Simulation summary

We ran transition-state theory on RPBE//r2SCAN+rVV10 on the reaction GeH4(g) + Cl* → H* + GeH3Cl(g) (exchange with a surface group; the two bonds swap partners) at a surface Si atom on Cl-covered Si(001)-2×1, strained by +1.5% in its plane (2.44 nm² cell) (remark: not checked against measurements) and found that its decadic logarithm of the rate per available site in 1/s, from the gas phase over the barrier, at 1 Torr and 400 °C is -13.4, its decadic logarithm of the rate per available site in 1/s, from the gas phase over the barrier, at 1 Torr and 600 °C is -9.6, its decadic logarithm of the rate per available site in 1/s, from the gas phase over the barrier, at 1 Torr and 800 °C is -7.1 and its decadic logarithm of the rate per available site in 1/s, from the gas phase over the barrier, at 1 Torr and 1000 °C is -5.4. When the ligand transfer F* + SiHCl(CH3)2 → Cl* + SiHF(CH3)2, which hands Cl to a top Si atom (originally bonded to 3 O and 1 F) on SiO₂(101) (α-cristobalite) with 4.9 F nm⁻² (periodic surface cell, 1.63 nm² in area) is calculated with transition-state theory on rev-vdW-DF2//r2SCAN+rVV10 (remark: r2SCAN+rVV10 missed its lab check on barriers), the log10 of the rate in s⁻¹ at which a free site reacts over the barrier with the gas at 1 Torr, 150 °C is -17.3, the log10 of the rate in s⁻¹ at which a free site reacts over the barrier with the gas at 1 Torr, 250 °C is -13.9, the log10 of the rate in s⁻¹ at which a free site reacts over the barrier with the gas at 1 Torr, 350 °C is -11.5, the lg(k/s⁻¹) at 150 °C, reactant already adsorbed is -9.4, the lg(k/s⁻¹) at 250 °C, reactant already adsorbed is -5.4 and the lg(k/s⁻¹) at 350 °C, reactant already adsorbed is -2.6. We ran transition-state theory on r2SCAN+rVV10 on the etch step (*Ge)(*Si)SiCl2 + HCl(g) → (*Si)SiCl3 + *GeH (HCl breaking the Si-Ge back bond; once the site has reacted with 1 Cl2) on 2×1-reconstructed Si₀.₅Ge₀.₅(100) surface, one Cl per dimer atom (periodic surface cell, 1.22 nm² in area) (remark: this method missed its lab check on barriers; a lower path may exist; includes the strain of a crowded layer; one random arrangement of the alloy) and found that its log10 of the rate in s⁻¹ at which a free site reacts over the barrier with the gas at 1 Torr, 25 °C is -22.4, its log10 of the rate in s⁻¹ at which a free site reacts over the barrier with the gas at 1 Torr, 250 °C is -11.8, its log10 of the rate in s⁻¹ at which a free site reacts over the barrier with the gas at 1 Torr, 600 °C is -6.1, its lg(k/s⁻¹) at 25 °C, reactant already adsorbed is -16.1 and its lg(k/s⁻¹) at 250 °C, reactant already adsorbed is -4.5.